DFT results

Compound & Symmetry & System & Theory & Result \\
\hline
Al3NP2 & P3m1 & -0.8% biaxial strain in the (11-20) plane & PET-OMat-S (machine-learned potential) & strain energy 1.321 meV/atom; average in-plane stress (σ$_{xx}$ + σ$_{yy}$)/2 (tensile > 0) -1.566 GPa \\
tetragonal perovskite PbTiO$_3$ & - & biaxial ε$_∥$ = -3%, (001) plane & DFT-PBE & strain energy 13.85 meV/atom; average in-plane stress (σ$_{xx}$ + σ$_{yy}$)/2 (tensile > 0) -5.382 GPa \\
BeZnS$_2$ & P3m1, trigonal & +3% uniaxial deformation along [0001], cell otherwise fixed & PET-OMAD-S (machine-learned potential) & strain energy 8.488 meV/atom; σ (uniaxial, tension positive) 5.264 GPa \\
zinc-blende Si$_{0.5}$Ge$_{0.5}$ & - & biaxial ε$_∥$ = +0.5%, (001) plane & GFN1-xTB (tight binding) & strain energy 0.424 meV/atom; average in-plane stress (σ$_{xx}$ + σ$_{yy}$)/2 (tensile > 0) 0.572 GPa \\
TiSiC2 & P-4m2 & -1% biaxial strain in the (110) plane & DFT-PBE & strain energy 1.788 meV/atom; average in-plane stress (σ$_{xx}$ + σ$_{yy}$)/2 (tensile > 0) -2.463 GPa \\
LaAlGe & I4$_1$md, tetragonal & biaxial ε$_∥$ = +3.6%, (001) plane & PET-OMAD-S (machine-learned potential) & strain energy 19.85 meV/atom; average in-plane stress (σ$_{xx}$ + σ$_{yy}$)/2 (tensile > 0) 3.649 GPa \\
hcp Y & P6$_3$/mmc, hexagonal & under biaxial strain of +1.5% in the (0001) plane, other dimensions fixed & PET-OMat-S (machine-learned potential) & strain energy 3.658 meV/atom; average in-plane stress (σ$_{xx}$ + σ$_{yy}$)/2 (tensile > 0) 1.182 GPa \\
ordered CdS$_{0.5}$Se$_{0.5}$ & P$\bar{4}$m2, tetragonal & biaxial ε$_∥$ = -2.4%, (001) plane & Stillinger-Weber (force field) & strain energy 10.40 meV/atom; average in-plane stress (σ$_{xx}$ + σ$_{yy}$)/2 (tensile > 0) -2.721 GPa \\
B2 CoAl & Pm$\bar{3}$m, cubic & under uniaxial strain of +2% in the [001] direction & EAM (force field) & strain energy 2.663 meV/atom; σ (uniaxial, tension positive) 3.967 GPa \\
Ga & Cmce & +3.6% shear strain between [010] and [001] & SevenNet-l3i5 (machine-learned potential) & strain energy 0.904 meV/atom; shear stress 0.388 GPa \\
δ-TiN & - & biaxial ε$_∥$ = -0.5%, (110) plane & MEAM (force field) & strain energy 0.914 meV/atom; average in-plane stress (σ$_{xx}$ + σ$_{yy}$)/2 (tensile > 0) -3.074 GPa \\
Nowotny–Juza LiZnAs & - & under biaxial strain of -3% in the (001) plane, other dimensions fixed & TPSS & strain energy 20.64 meV/atom; average in-plane stress (σ$_{xx}$ + σ$_{yy}$)/2 (tensile > 0) -4.860 GPa \\